Calculated properties

Within DD-PBE0 on HSE06 geometries, Sc on Hf's site next to interstitial Cu in monoclinic HfO2 in P21/c (charge -1, spin 1/2, about C1 symmetry, nucleus: O with 4 Hf at 2.09 to 2.30 Å and 1 Cu at 2.27 Å, 2.27 Å from the atom with the most spin) (remark: this charge is never the stable one) is found to have an isotropic hyperfine parameter a for ¹⁷O of -50.0 MHz, an electron–nuclear dipolar coupling constant T for ¹⁷O (A∥ = A_iso + 2T) of -10.3 MHz, a CQ(¹⁷O) of 1.12 MHz and a spin-up minus spin-down electron count in the atom's Voronoi cell of 0.076 electrons.